Formula	Symmetry	Case	Theory	Remark	Result
rhombohedral C7 Si4 Ti3	No. 160	Ge dopant on a C site (site 3 of 7), 3.57% Ge-doped	DFT-PBEsol	-	calculated E_gap (HOMO-LUMO) 0.000 eV
monoclinic Bi1 I1 O2 Ra1	No. 15	S dopant on an O site, 1 of 12 replaced	hybrid DFT (HSE06)	-	a-axis length 6.305 Å; cell parameter along the b axis 14.98 Å; length of lattice vector c 5.938 Å; mean dopant-site bond length (CN = 2) 2.575 Å; relative change in volume per atom 3.687 %
YHf5N6	C2/m	(010) surface, 14.5 Å film	BEEF-vdW	doubtful	density of states within about 0.2 eV of the Fermi energy 0.380 states/eV per atom
rhombohedral Ga4 Pt1 Ru3	No. 166	-	SevenNet-l3i5 (machine-learned potential)	without LO-TO splitting	top zone-centre optical mode 194 cm^-1
monoclinic Ge3 Si3 Sn1	No. 8	Mn dopant on a Si site (site 5 of 6), 1 of 18 replaced	r2SCAN+rVV10	doubtful: the moment doesn't fit the electron count, so bands are partly filled on this k-mesh	cell spin magnetic moment 3.444 μ_B; maximum local spin moment 3.831 μ_B
monoclinic Al5 Ga2 N7(100) slab	No. 12	9.1 Å thick film	hybrid DFT (HSE06)	doubtful: the cells may differ in a second way, such as a distortion that only some of them made, so their differences needn't come from the stated change	surface energy σ 1.56 J m-2
tetragonal scheelite BiVO4(101) slab	-	4.7 Å thick film	PBEsol+U	-	calculated E_gap 3.22 eV
monoclinic Ba1 O6 Sr2 Zn3	No. 5	-	DFT (r2SCAN)	-	bulk elastic modulus 97 GPa
trigonal Cu2 Pt1(10-10) slab	No. 164	4.6 Å thick film	HSE12s	doubtful: it includes the strain energy of another functional's geometry	surface energy σ 1.77 J m-2
tetragonal Al1 Cu5 Zn2(100) slab	No. 139	3.7 Å thick film	DFT (LDA)	doubtful	density of states within about 0.2 eV of the Fermi energy 0.298 states/eV per atom
hexagonal Cu1 Dy1 Sn1	No. 186	-	PET-OMat-S (machine-learned potential)	-	average volume per atom 21.6 Å3/atom
orthorhombic ordered Mg0.5Zn0.5O(100) slab	No. 33	8.5 Å thick film	DFT (r2SCAN)	-	surface energy σ 1.30 J m-2